[DFT-HSE06] AlN, Li–Mg defect pair (Li_Al–Mg_Al), charge 0, spin 3/2, about Cs symmetry, nucleus: Mg with 4 N at 2.00 to 2.08 Å, part of the defect, 2.08 Å from the atom with the most spin (remark: the isotropic part lacks core polarization): smallest-magnitude principal value of the ²⁵Mg hyperfine tensor = -0.03 MHz, principal value of A(²⁵Mg) with the second-largest magnitude = 1.37 MHz, ²⁵Mg principal hyperfine coupling constant of largest magnitude = 1.43 MHz
[DFT-HSE06] MgO, Li substitutional on Mg (Li_Mg), charge 0, spin 1/2, about C4v symmetry, nucleus: Mg with 6 O at 2.06 to 2.14 Å, 2.14 Å from the atom with the most spin, mean of 4 alike (remark: HSE06, which gave the structure, may spread the hole too far; the isotropic part lacks core polarization): smallest-magnitude principal value of the ²⁵Mg hyperfine tensor = 1.84 MHz, principal value of A(²⁵Mg) with the second-largest magnitude = 2.39 MHz, ²⁵Mg principal hyperfine coupling constant of largest magnitude = 2.40 MHz